Simulation summary

HSE06 ΔSCF on r2SCAN+rVV10 geometries gives a C atom (in C8H11O2Si; bonded to H and 2 C; one of 5 alike) of the adsorbed product of the step O-H* + SiPh(OMe)3 → O-SiPh(OMe)2* + MeOH on (101)-oriented α-cristobalite SiO2 with a single-silanol surface concentration of 4.9 × 10¹⁴ cm⁻² (at a coverage of 0.61/nm²) (remark: not checked against measurements; the product may have lower forms) a core-level C 1s binding-energy shift (relative to C bonded to H and 2 C in gaseous SiPh(OMe)3, a mean over 2 such atoms) of 0.29 eV. HSE06 ΔSCF on r2SCAN+rVV10 geometries predicts that a C atom (in C16H40N4Ta; bonded to 3 H and C; one of 9 alike) of reacted Ta(NtBu)(NEt2)3 (turned into C16H40N4Ta (with H from the slab, on O)) on hydroxylated monoclinic HfO2(-111), with 2.3 terminal OH and 2.3 bridging OH per nm² (coverage 0.57 per nm²) (remark: not checked against measurements; other products may be lower) has a core-level C 1s binding-energy shift (relative to C bonded to 3 H and C in gaseous Ta(NtBu)(NEt2)3, a mean over 9 such atoms) of -0.09 eV.